| Crystal | Symmetry | Functional | 3d-projected electron count per Cr site in the occupied bands | Centre of gravity of the occupied Cr 3d states with respect to the Fermi energy [eV] | 3d-projected electron count per Ni site in the occupied bands | Centre of gravity of the occupied Ni 3d states with respect to the Fermi energy [eV] | 4d-projected electron count per Ag site in the occupied bands | Centre of gravity of the occupied Ag 4d states with respect to the Fermi energy [eV] |
|---|---|---|---|---|---|---|---|---|
| tetragonal AgNi₆Cr | P4/mmm | r²SCAN | 5.1 | -2.52 | 8.8 | -1.96 | 9.8 | -5.40 |